First-principles data

Crystal & Symmetry & System & Theory & Remark & Result \\
\hline
beta-Ga2O3 & C2/m & Ti on Ga's site, charge 0, spin 1/2, on the Ga site with 6 O at a mean 2.00 Å, about Cs symmetry, nucleus: O with 3 Ga at 1.86 to 2.05 Å and 1 Ti at 2.14 Å, 2.14 Å from the atom with the most spin, mean of 2 alike & r²SCAN on HSE06 geometries & in a test radical the isotropic part was over 25% off the all-electron value & isotropic part of the ¹⁷O hyperfine tensor -3.00 MHz; anisotropic part b of the ¹⁷O hyperfine interaction (A∥ = a_iso + 2b) -0.99 MHz \\
bare Ni(100) & - & etch step CH3Cl(g) → CH3 (on 2 Ni) + Cl (on 4 Ni) (CH3Cl breaking its C-Cl bond), 0.96 nm² cell & r²SCAN+rVV10 & - & interatomic Cl-C distance in the activated complex (bond cleaved by the reaction) 2.24 Å; minimum possible magnitude of the TS imaginary frequency 390 cm⁻¹ \\
O vacancy holding one H in amorphous In-Si oxide (In:Si = 14:1) & - & charge +1, with H bonded to In at 1.94 Å, In at 2.05 Å, In at 2.43 Å, and 2.60 Å from the nearest O & r²SCAN & a learned potential made the glass; this method's wavenumbers just missed their lab check & highest harmonic vibrational frequency of H 1303 cm⁻¹; H Bader charge -0.49 e \\
rearranged form of α-cristobalite SiO2(101) with NH2, after adsorbing 1.2 HF per nm² & - & removal of one surface atom as H2O(g), 1.63 nm² cell & RPBE//r²SCAN+rVV10 & not checked against measurements; an upper bound; the surface is metastable, as it has a lower form & lowest-energy removal cost among the sites examined, any ligands taken off the surface 3.64 eV \\